DFT results

Compound & System & Theory & Remark & Ionisation energy [eV] \\
\hline
ordered MoS₁.₅Se₀.₅ & ultrathin sheet, isotropic in-plane strain of +1.2% & HSE06@PBE & doubtful & 6.1 \\
AuHO2 & sheet, -0.75% uniaxial strain along a shortest lattice vector & DFT (PBEsol) & doubtful & 6.4 \\